crystal	space group	system	theory	remark	result
NiAs-type barium oxide	P6₃/mmc	Ce dopant on a Ba site, at the defect's most favorable μ limit	r2SCAN with HSE06 band edges	further charges may be stable	formation energy with Fermi level at valence band top (charge +3) -5.29 eV; formation energy with Fermi level at valence band top (charge +2) -5.64 eV; formation energy with Fermi level at valence band top (charge +1) -3.14 eV
Ag2 Hg1 S3 Se1 Sn1	Cm	vacant Se site, at the defect's most favorable μ limit	r2SCAN+rVV10 with HSE06 band edges	further charges may be stable	formation energy with Fermi level at valence band top (charge +2) 1.60 eV; formation energy with Fermi level at valence band top (charge +1) 1.30 eV; formation energy with Fermi level at valence band top (charge 0) 1.19 eV
germanium monoxide	Pca2₁	N dopant on an O site, at the defect's most favorable μ limit	r2SCAN+rVV10 with HSE06 band edges	further charges may be stable	formation energy with Fermi level at valence band top (charge 0) 1.64 eV; formation energy with Fermi level at valence band top (charge -1) 2.25 eV
wolframite-type MgWO4	P2/c	interstitial H, in the growth that favours it most	r2SCAN with HSE06 band edges	further charges may be stable	formation energy with Fermi level at valence band top (charge +1) -2.57 eV; formation energy with Fermi level at valence band top (charge 0) 1.22 eV; formation energy with Fermi level at valence band top (charge -1) 6.76 eV